First-principles data

| compound | symmetry | case | theory | remark | substitution energy [eV] |
|---|---|---|---|---|---|
| cubic RuO2 (ruthenia) | Pa-3, no. 205 | Au incorporated on the Ru sublattice, 1 out of 16 | OFR2 | doubtful: it includes the strain energy of another functional's geometry | 3.45 |
| orthorhombic scandium zirconium nickel silicide Sc2ZrNi4Si4 | Immm, no. 71 | Pb incorporated on the Si sublattice (6-fold site), 1 out of 16 | HSE06 | - | 2.61 |
| MoCrC2 | P-3m1 | Ni substituting for Cr (site 1 of 2), 1 in 8 | r2SCAN | - | 1.78 |
| monoclinic Mg-La-In compound Mg2La3In | C2/m, no. 12 | Tl incorporated on the In sublattice, 1 out of 4 | r2SCAN+SOC | doubtful: it includes the strain energy of another functional's geometry | 0.12 |
| trigonal BaMg2SbBi | P3m1, no. 156 | P incorporated on the Sb sublattice, 1 out of 9 | r2SCAN | - | -0.06 |
| CaMgGe | P4/nmm | As substituting for Ge, 1 in 8 | r2SCAN+D3(BJ) | - | -0.60 |
| GaS | R-3m | Te substituting for S, 1 in 26 | HSE06+D3(BJ) | doubtful: it includes the strain energy of another functional's geometry | 1.19 |
| tetragonal Y2WO6 (yttrium oxytungstate) | P4_2/mnm, no. 136 | Ca incorporated on the Y sublattice, 1 out of 8 | r2SCAN | - | 3.96 |
| trigonal Ti6CN5 | P-3m1, no. 164 | P incorporated on the N sublattice (site 3 of 3), 1 out of 20 | PET-MAD-S 1.6 (machine-learned potential) | - | 3.84 |
| skutterudite Ru4LaAs12 | - | Pb incorporated on the As sublattice, 1 out of 24 | r2SCAN+SOC | doubtful: it includes the strain energy of another functional's geometry | 1.66 |
| rhombohedral calcium gold aluminum germanide CaAuAl4Ge2 | R-3m, no. 166 | In incorporated on the Al sublattice (next to 1 Au and 3 Ge), 1 out of 16 | PBEsol | - | 0.40 |
| orthorhombic magnesium lanthanum iridium silicide MgLa2Ir4Si3 | C222, no. 21 | Ru incorporated on the Ir sublattice (site 2 of 3), 1 out of 12 | HSE06 | doubtful: it includes the strain energy of another functional's geometry | 0.32 |
| tetragonal Nb-Mo-Cr compound Nb6MoCr | I4/mmm, no. 139 | Sb incorporated on the Cr sublattice, 1 out of 4 | r2SCAN | - | -0.75 |
| rhombohedral Cd4Se3Te | R3m, no. 160 | P incorporated on the Se sublattice (site 3 of 3), 1 out of 12 | MS-B86bl | doubtful: it includes the strain energy of another functional's geometry | 2.02 |
| MnFeZrSi2 | I-4m2 | Mo substituting for Zr, 1 in 5 | HSE06 | doubtful: it includes the strain energy of another functional's geometry | 2.64 |
| M-fergusonite lutetium orthoniobate | - | S incorporated on the O sublattice (3-fold site), 1 out of 16 | SCAN+rVV10 | doubtful: it includes the strain energy of another functional's geometry | 4.63 |
| monoclinic indium aluminum sulfide InAlS2 | C2/m, no. 12 | I incorporated on the S sublattice (2-fold site), 1 out of 16 | HSE06 | doubtful | 0.98 |
| rhombohedral barium bismuth oxide | - | Au incorporated on the Bi sublattice (site 2 of 2), 1 out of 6 | HSE06 | - | 3.73 |
| Mn3Ga | P21/m | Ge substituting for Ga, 1 in 8 | r2SCAN | doubtful: the cell isn't fully relaxed | 0.21 |
| trigonal hafnium platinum selenide Hf6PtSe2 | P31m, no. 157 | I incorporated on the Se sublattice, 1 out of 12 | r2SCAN+SOC | doubtful: it includes the strain energy of another functional's geometry | 2.65 |
| orthorhombic OsCl4 (osmium(IV) chloride) | Cmmm, no. 65 | Sb incorporated on the Os sublattice, 1 out of 6 | r2SCAN+rVV10 | - | -1.03 |
| Zr3GeN | Cmcm | C substituting for N, 1 in 6 | HSE06 | - | 1.72 |
| monoclinic TiHfGe2O8 | Pm, no. 6 | F incorporated on the O sublattice (site 7 of 8), 1 out of 32 | r2SCAN | - | -0.06 |
| hexagonal tantalum molybdenum sulfide TaMoS4 | P-6m2, no. 187 | Cl incorporated on the S sublattice (next to 3 Mo), 1 out of 16 | optB88-vdW | - | 0.66 |